formula  case  functional  remark  result
amorphous InGaZnO4  Zn atom (bonded to 4 O; 3.80 Å from the defect) at an O vacancy (charge 0; the missing O was bonded to 2 Ga and 1 Zn; nearest metals Ga at 1.6 Å, Ga at 1.6 Å, Zn at 2.0 Å, Zn at 3.8 Å and In at 3.8 Å)  r2SCAN meta-GGA  such values missed their lab check; a learned potential made the glass  ⁶⁷Zn NMR quadrupolar coupling parameter C_Q -24.3 MHz; EFG asymmetry parameter η 0.88
amorphous In-Ga-Zn oxide (In:Ga:Zn = 1:3:2)  Zn atom (bonded to 4 O; 3.51 Å from the defect) at interstitial H (charge +1; as a hydroxyl; nearest metals Ga at 2.5 Å, Ga at 2.6 Å, In at 2.9 Å, In at 3.3 Å and Zn at 3.5 Å)  HSE06 on r2SCAN geometries  such values missed their lab check; a learned potential made the glass  ⁶⁷Zn NMR quadrupolar coupling parameter C_Q 34.5 MHz
amorphous In-Ga-Zn-O (In:Ga:Zn = 2:1:1)  Zn atom (bonded to 4 O at 1.95 to 2.14 Å), defect-free, quenched sample 6  HSE06 on r2SCAN geometries  such values missed their lab check; a learned potential made the glass  ⁶⁷Zn NMR quadrupolar coupling parameter C_Q -13.4 MHz
amorphous In-Ga-Zn-O (In:Ga:Zn = 1:1:4)  Zn atom (bonded to 4 O at 1.96 to 2.05 Å) (the higher in coupling of 2 such), defect-free, quenched sample 4  LAK on r2SCAN geometries  such values missed their lab check; a learned potential made the glass  ⁶⁷Zn NMR quadrupolar coupling parameter C_Q 25.3 MHz